Task: estimate the r²SCAN result for B7N3Sb2As2 (P1).
Answer: theoretical band gap 1.52 eV

Q: What does HSE06 give for a sheet of CdBr2?
A: The theoretical band gap is 4.29 eV.